Simulation summary

* SrLi2Pt (space group Cmcm): DFT-HSE06 electronic density of states near the Fermi level (within about 0.2 eV) 0.261 states/eV per atom, GH 16.36 GPa, Hill Young's modulus EH 41.96 GPa, ν (Hill average) 0.282, longitudinal sound velocity vl (polycrystalline) 3.169 km s⁻¹, speed of sound (shear waves, polycrystal) 1.746 km s⁻¹
* TiVB2 (space group Pmc2_1, orthorhombic): DFT-r2SCAN volume per atom 9.8 A^3/atom